{"formula": "ordered Ge0.25Si0.75O2", "sg": "C2/m, #12", "case": "(100)-plane biaxial strain: +1.5%", "xc": "PBE0@PBE", "calculated smallest valence-to-conduction band gap at the same k-point [eV]": 5.991}
{"formula": "cesium dichloroiodate", "sg": "R-3m, #166", "case": "shear strain of +4.5% between the [0001] and [1-100] directions", "xc": "GW (G₀W₀@PBE)", "calculated smallest valence-to-conduction band gap at the same k-point [eV]": 4.717}